Calculated properties

Crystal; System; Method; Remark; Electric quadrupole coupling constant C_Q of the O-17 nucleus [MHz]; ηQ
amorphous InGaZnO4; "O atom (bonded to 1 In, 2 Ga and 1 Zn; to 1 In and 2 Ga without the defect; 3.48 Å from the defect) at an O vacancy holding two H (charge +2; as one H on metal and a hydroxyl; the missing O was bonded to 1 In and 2 Ga; nearest metals Ga at 1.9 Å, Ga at 2.1 Å, In at 2.3 Å, Zn at 2.9 Å and Zn at 3.1 Å)"; r2SCAN; "such values missed their lab check; a learned potential made the glass; includes a lasting rearrangement of the glass"; 4.21; 0.15